| Crystal | Case | Theory | Remark | Result |
|---|---|---|---|---|
| Ti$_2$N$_2$ClBr | point defect $\mathrm{v_{Ti}}^{0}$ (site 2 of 2) in a sheet, 24-atom supercell | DFT-PBE | - | height difference Δz between the highest and lowest atoms 5.463 Å; mean outward displacement of first-shell atoms from the defect site 0.085 Å; largest displacement magnitude among host-lattice atoms 0.213 Å |
| Bi$_3$SbSeSTe$_4$ | point defect $\mathrm{Sb_{Bi}}^{0}$ (next to 1 Se and 5 Te) in a sheet, 20-atom supercell | DFT-PBEsol | - | height difference Δz between the highest and lowest atoms 7.414 Å; mean outward displacement of first-shell atoms from the defect site -0.055 Å; largest displacement magnitude among host-lattice atoms 0.082 Å |
| BSb | neutral B vacancy in a sheet, 32-atom cell | DFT-PBEsol | - | height difference Δz between the highest and lowest atoms 0.000 Å; mean outward displacement of first-shell atoms from the defect site -0.154 Å; largest displacement magnitude among host-lattice atoms 0.154 Å |
| titanium(IV) sulfide | point defect $\mathrm{Al_{Ti}}$ in a sheet, doped with 8.33% aluminum | DFT-PBEsol | - | height difference Δz between the highest and lowest atoms 2.848 Å; average nearest-neighbor distance at the 6-coordinate dopant site 2.405 Å; relative change in area per atom 0.021 % |
| HfSTe | hafnium-site vanadium in a sheet, biaxial strain ε$_∥$ = +2%, V doping level 25% | DFT-PBE | - | height difference Δz between the highest and lowest atoms 3.149 Å; average nearest-neighbor distance at the 3-coordinate dopant site 2.486 Å; relative change in area per atom 0.000 % |
| GeSb2Se2Te2 | neutral Te-on-Se antisite (3-fold site) in a sheet, 28-atom cell | DFT-PBE | - | height difference Δz between the highest and lowest atoms 11.04 Å; mean outward displacement of first-shell atoms from the defect site 0.072 Å; largest displacement magnitude among host-lattice atoms 0.075 Å |
| MoSSe | point defect $\mathrm{Mo_{Se}}^{0}$ in a sheet, 36-atom supercell | DFT-PBEsol | - | height difference Δz between the highest and lowest atoms 3.502 Å; mean outward displacement of first-shell atoms from the defect site 0.019 Å; largest displacement magnitude among host-lattice atoms 0.157 Å |
| cadmium metal | (111) thin film, approximately 13 Å thick, with Sn on the outermost Cd sites | DFT-PBEsol | doubtful | height difference Δz between the highest and lowest atoms 10.32 Å; distance from a substituted site to the nearest host atom in the film 3.203 Å |
| CaF2 | (111) film, about 13 Å thick, with H for the outermost F | DFT-PBE | - | height difference Δz between the highest and lowest atoms 11.22 Å; distance from a substituted site to the nearest host atom in the film 2.403 Å |
| carbon | point defect $\mathrm{N_{C}}$ in a sheet, biaxial strain ε$_∥$ = +1.5%, N doping level 3.12% | DFT-PBEsol | - | height difference Δz between the highest and lowest atoms 0.000 Å; average nearest-neighbor distance at the 3-coordinate dopant site 1.433 Å; relative change in area per atom 0.000 % |
| GST124 | point defect $\mathrm{v_{Sb}}^{0}$ (site 1 of 2) in a sheet, 28-atom supercell | DFT-r2SCAN | - | height difference Δz between the highest and lowest atoms 10.97 Å; mean outward displacement of first-shell atoms from the defect site -0.057 Å; largest displacement magnitude among host-lattice atoms 0.534 Å |
| molybdenum disulphide | point defect $\mathrm{v_{S}}^{0}$ in a sheet, 36-atom supercell | DFT-PBE | - | height difference Δz between the highest and lowest atoms 3.205 Å; mean outward displacement of first-shell atoms from the defect site -0.005 Å; largest displacement magnitude among host-lattice atoms 0.080 Å |
| WSeTe | point defect $\mathrm{W_{Te}}^{0}$ in a sheet, 36-atom supercell | DFT-r2SCAN | - | height difference Δz between the highest and lowest atoms 3.570 Å; mean outward displacement of first-shell atoms from the defect site 0.156 Å; largest displacement magnitude among host-lattice atoms 0.159 Å |
| PtSeTe | neutral Se-on-Pt antisite (site 3 of 3) in a sheet, 36-atom cell | DFT-PBE | - | height difference Δz between the highest and lowest atoms 14.09 Å; mean outward displacement of first-shell atoms from the defect site 0.184 Å; largest displacement magnitude among host-lattice atoms 0.243 Å |
| Sn$_2$SeS$_3$ | point defect $\mathrm{S_{Sn}}^{0}$ (next to 4 S and 2 Se) in a sheet, 36-atom supercell | DFT-PBE | - | height difference Δz between the highest and lowest atoms 3.277 Å; mean outward displacement of first-shell atoms from the defect site -0.116 Å; largest displacement magnitude among host-lattice atoms 0.125 Å |
| GeTe | neutral Te-on-Ge antisite in a sheet, 36-atom cell | DFT-PBEsol | - | height difference Δz between the highest and lowest atoms 3.707 Å; mean outward displacement of first-shell atoms from the defect site 0.053 Å; largest displacement magnitude among host-lattice atoms 0.169 Å |